First-principles data

r2SCAN run on N substituting for O near the a-SiO₂/a-InGaZnO₄ interface, 0.3 Å into the amorphous SiO2 from interface 1, at a site bonded to 1 In + 1 Si + 1 Zn (remark: one site in one model; shallow levels aren't counted; includes a wider rearrangement of the stack; a more oxidized form may be more stable; its depth differs with its charge) finished: stable defect charge at EF − EV = 0, with EV that of a-InGaZnO₄ = 5 e, q(EF = E_CBM), a-InGaZnO₄ = -1 e